DFT results

Cd2OS [P3m1] by DFT-r2SCAN => interband ε2 at 3 eV 1.7, interband ε2 at 5 eV 3.3
BaIn2CrF8 [P-1] by r²SCAN+U => hole effective density of states (Nv) at 300 K 5.3e+20 per cm³, energy offset ΔE to the next same-spin valence band 0.18 eV, absolute VBM↑–VBM↓ separation 0.48 eV